DFT results

zinc-blende InP [F-43m], C on P's site next to Si on In's site, charge 0, C3v symmetry by RPBE at r²SCAN's lattice (remark: further local modes may be missing) -> bond length Si-C (at the defect, 64-site cell, one k-point) 1.898 Å